Calculations on Sr4MgV3O12 (P1, No. 1) with PBE+U yield a net moment of 0.05 μB per atom. Calculations on NbTi3Si4 (Pmmm) with LAK yield a density of states within about 0.2 eV of the Fermi level of 0.567 states/eV per atom.